First-principles data

According to r2SCAN, an interstitial nickel atom (Ni_i) in Pd7Au5 (space group C2/m) has a binding energy (BE) of one additional Ni atom of -2.16 eV, a ΔV on adding one Ni atom of 20.4 Å3 and a total magnetic moment of the cell with one extra Ni atom relative to the pristine cell of 4.6 μ_B.
At the HSE06 level, Ca2GaTaO6 (space group P21/m) shows a calculated Eg of 5.2 eV.
According to r2SCAN, a (11-23) slab of hcp Hf (space group P63/mmc) has a work function of 3.4 eV. In the lab, Hf (hcp, P63/mmc) shows a work function of 3.9 eV (photoemission).
At the r2SCAN+rVV10 level, In2S5 (space group C2/m) shows a ρ_calc of 3.92 g cm⁻³, an energy relative to competing phases of 224 meV per atom and a cohesive energy Ec of 3.28 eV per atom.
At the r2SCAN level, VSi (space group Pnma) shows a max. atomic moment of 1.09 μ_B, a μ0M of 0.00 T, a spin polarization ratio at the Fermi energy (absolute value) of 0.00 % and a min(E_non-FM) − EFM of -28.9 meV per magnetic atom.
According to r2SCAN, the (100) surface of RbAu3Ga2 (space group Pnma) has a specific surface energy of 0.6 J/m².
According to r2SCAN+rVV10, Ca2ZrO4 (space group Pbam) has an E_form of -3.6 eV per atom.
At the the study of doping limits (r2SCAN+rVV10, against HSE06's band edges) level, Zn3BeS4 (space group R3m) shows an n-type doping limit (E_CBM − EF) of 1.00 eV and a p-type doping limit above the VBM of -0.38 eV.